Compound & Space group & System & Theory & Result \\
\hline
β-Si3N4 & P63/m & interstitial Fe, charge -2, spin 1, about Cs symmetry, nucleus: N with 3 Si at 1.75 to 1.79 Å, 2.45 Å from the atom with the most spin & HSE06 & isotropic ¹⁴N hyperfine coupling a 2.05 MHz; axial ¹⁴N hyperfine coupling b (A∥ = a + 2b) 0.58 MHz; quadrupole coupling eQVzz/h of ¹⁴N -1.66 MHz; field-gradient asymmetry η 0.06; net spin on the atom (in its Voronoi cell) 0.006 electrons; net s spin on the atom (in its PAW sphere) 0.001 electrons \\
wurtzite GaN & P63mc & interstitial N, charge +1, spin 1, about Cs symmetry, nucleus: N with 4 Ga at 1.90 to 1.96 Å, 2.85 Å from the atom with the most spin, mean of 2 alike & DD-PBE0 on HSE06 geometries & isotropic ¹⁴N hyperfine coupling a 3.37 MHz; axial ¹⁴N hyperfine coupling b (A∥ = a + 2b) 0.87 MHz; net spin on the atom (in its Voronoi cell) 0.030 electrons \\